With HSE06 on r2SCAN geometries, we obtain for a Zn atom (bonded to 4 O; 2.99 Å from the defect) at interstitial H (charge +1; as a hydroxyl; nearest metals Zn at 2.4 Å, In at 2.6 Å, In at 2.7 Å, Zn at 2.9 Å and Zn at 3.0 Å) in amorphous InGaZnO4 quenched at 3 K/ps (remark: such values missed their lab check; a learned potential made the glass) a quadrupole coupling C_Q of ⁶⁷Zn of -8.7 MHz. With r2SCAN meta-GGA, we obtain for a Zn atom (neighbours O at 1.90, 1.94, 1.94 and 2.02 Å; nearest metal Zn at 3.07 Å; 2.49 Å from the defect) at interstitial H (charge +1; as a hydroxyl; nearest metals Zn at 2.5 Å, Zn at 2.6 Å, Zn at 2.6 Å, Zn at 2.9 Å and Zn at 3.0 Å) in amorphous In-Ga-Zn oxide (In:Ga:Zn = 1:1:2) (remark: such values missed their lab check; a learned potential made the glass; includes a lasting rearrangement of the glass) a quadrupole coupling C_Q of ⁶⁷Zn of 17.0 MHz and a field-gradient asymmetry η of 0.17. With r2SCAN meta-GGA, we obtain for a Zn atom (bonded to 4 O; 3.70 Å from the defect) at an O vacancy (charge +2; the missing O was bonded to 4 Zn; nearest metals Zn at 2.4 Å, Zn at 2.5 Å, Zn at 2.5 Å, Zn at 2.6 Å and Zn at 2.8 Å) in amorphous In-Zn oxide (In:Zn = 1:3) (remark: such values missed their lab check; a learned potential made the glass) a quadrupole coupling C_Q of ⁶⁷Zn of 16.4 MHz and a field-gradient asymmetry η of 0.20.